Al₃Ga₃P₄As₂ (space group Cm), Zn on the Ga site (Zn_{Ga}) (site 3 of 3), 1 of 9 replaced by r2SCAN+D3(BJ)-ATM => ΔE_sub 1.03 eV
TlCu2InCl6 (space group R-3), Al substituting for In, 1 in 4 by PET-OMat-S (machine-learned potential) => ΔE_sub -1.28 eV
ZnIr₃W₂ (space group P4/mmm), Ga on the Zn site (Ga_{Zn}), 1 of 4 replaced by rev-vdW-DF2 (remark: doubtful: it includes the strain energy of another functional's geometry) => ΔE_sub -0.42 eV
In₂BAs₃ (space group P3m1), Ga on the In site (Ga_{In}) (site 4 of 4), 1 of 16 replaced by PET-OMat-S (machine-learned potential) => ΔE_sub -0.48 eV
TaWGeSi3 (space group P4mm), Zr substituting for W, 1 in 4 by r2SCAN+SOC => ΔE_sub -0.40 eV
tetragonal copper cadmium germanium selenide, Sn on the Cu site (Sn_{Cu}), 1 of 8 replaced by PET-OMat-S (machine-learned potential) => ΔE_sub 1.12 eV
CoTa₂ (space group I4/mcm), Au on the Co site (Au_{Co}), 1 of 8 replaced by PET-OMat-S (machine-learned potential) => ΔE_sub 0.99 eV
NbZr₃C₄ (space group Cmmm), Mn on the Zr site (Mn_{Zr}) (site 1 of 2), 1 of 12 replaced by BEEF-vdW (remark: doubtful: it includes the strain energy of another functional's geometry) => ΔE_sub 3.88 eV
kesterite-type copper zinc tin sulfide, Au on the Sn site (Au_{Sn}), 1 of 4 replaced by r2SCAN (remark: doubtful) => ΔE_sub 2.06 eV
Sn₂ZrHf₂Se₁₀ (space group P1̄), S on the Se site (S_{Se}) (next to 1 Hf and 2 Sn), 1 of 20 replaced by rev-vdW-DF2 (remark: doubtful: it includes the strain energy of another functional's geometry) => ΔE_sub -0.30 eV
ScAs3S6 (space group P21/m), Cd substituting for As (site 1 of 3), 1 in 12 by HSE06+D3(BJ) (remark: doubtful: it includes the strain energy of another functional's geometry) => ΔE_sub -0.42 eV
SrSnO3 (space group Imma), Ba substituting for Sr, 1 in 6 by HSE06 (remark: doubtful: it includes the strain energy of another functional's geometry) => ΔE_sub 0.17 eV
Bi₂IrSc₄ (space group C2/c), Pt on the Ir site (Pt_{Ir}), 1 of 4 replaced by BEEF-vdW (remark: doubtful: it includes the strain energy of another functional's geometry) => ΔE_sub -0.26 eV
α-magnesium sesquicarbide, Zn on the C site (Zn_{C}) (2-fold site), 1 of 24 replaced by r2SCAN => ΔE_sub 4.93 eV
Ni₂PTe₂ (space group P6₃/mmc), Pt on the Ni site (Pt_{Ni}), 1 of 12 replaced by rVV10 => ΔE_sub -0.01 eV
platinum ditelluride (PtTe₂) (space group P3̄m1), Bi on the Pt site (Bi_{Pt}), 1 of 9 replaced by r2SCAN-L (remark: doubtful: it includes the strain energy of another functional's geometry) => ΔE_sub 1.62 eV
RuY₃Mg₇ (space group P6₃/mmc), La on the Y site (La_{Y}), 1 of 12 replaced by r2SCAN => ΔE_sub 0.08 eV
In₃Au₄MgSr₂ (space group C222), Li on the Au site (Li_{Au}) (site 1 of 3), 1 of 12 replaced by HSE06 => ΔE_sub 0.23 eV
BiHfMg (space group I4/mmm), Mo on the Hf site (Mo_{Hf}), 1 of 10 replaced by PET-OMat-S (machine-learned potential) => ΔE_sub 0.99 eV
MoTiSi (space group Pnma), Re on the Mo site (Re_{Mo}), 1 of 8 replaced by HSE06 => ΔE_sub 0.00 eV
GaSiTe₄ (space group I4̄), Ge on the Ga site (Ge_{Ga}), 1 of 8 replaced by LDA (remark: doubtful: it includes the strain energy of another functional's geometry) => ΔE_sub 0.67 eV
TiHf₃Te₈, As on the Te site (As_{Te}) (next to 3 Hf) in a sheet, 1 of 24 replaced by HSE06 (remark: doubtful: it includes the strain energy of another functional's geometry) => ΔE_sub 0.73 eV
AlTl₂NaF₆ (space group Fm3̄m), Hg on the Tl site (Hg_{Tl}), 1 of 8 replaced by PET-OMat-S+D3(BJ) (machine-learned potential) => ΔE_sub 2.37 eV
NpSi₃ (space group P4/mmm), Hf on the Np site (Hf_{Np}), 1 of 8 replaced by PBEsol => ΔE_sub 0.26 eV
Bi₂CuCsS₄ (space group P2₁/m), Te on the S site (Te_{S}) (next to 4 Bi), 1 of 16 replaced by HSE06 (remark: doubtful: the cells may differ in a second way, such as a distortion that only some of them made, so their differences needn't come from the stated change) => ΔE_sub 0.27 eV
TiHfGe₂O₈ (space group Pm), N on the O site (N_{O}) (site 7 of 8), 1 of 32 replaced by SevenNet-0 (machine-learned potential) => ΔE_sub 4.66 eV
Al₄Pt₂WTi (space group Pmm2), In on the Al site (In_{Al}) (site 2 of 4), 1 of 16 replaced by PBEsol => ΔE_sub 1.26 eV
V₂TiN (space group P4/nmm), Hf on the Ti site (Hf_{Ti}), 1 of 8 replaced by SevenNet-0 (machine-learned potential) => ΔE_sub 0.21 eV
B₇P₂As₃Sb₂ (space group R3m), C on the B site (C_{B}) (next to 1 As and 3 P), 1 of 28 replaced by LDA (remark: doubtful: it includes the strain energy of another functional's geometry) => ΔE_sub 3.02 eV
CuY₃O₆ (space group P1̄), Sc on the Y site (Sc_{Y}) (6-fold site), 1 of 9 replaced by vdW-DF2 (remark: doubtful: it includes the strain energy of another functional's geometry) => ΔE_sub 0.32 eV
Ba₄PI₅ (space group P1̄), Cl on the I site (Cl_{I}) (site 3 of 3), 1 of 15 replaced by MACE-MPA-0 (machine-learned potential) => ΔE_sub -1.06 eV
AgNCO (space group P2₁/m), Cl on the O site (Cl_{O}), 1 of 8 replaced by r2SCAN+D3(BJ) => ΔE_sub 0.31 eV